DFT results

The (01-12) surface of CaMgAl4C4 in P-3m1 (slab: large) was studied in the study of adsorption in HSE06+D4 (starting from r2SCAN's structures), where its H adsorption energy (HSE06+D4) equals -0.04 eV.
Within the study of adsorption in HSE06+D4 (starting from r2SCAN's structures), the (100) surface of orthorhombic Ba3PtTe2 in No. 70 is found to have a H adsorption energy (HSE06+D4) of -0.02 eV.